Computed values

PBEsol run on La2Pt8NiPd (space group P-6m2) finished: compression modulus = 196 GPa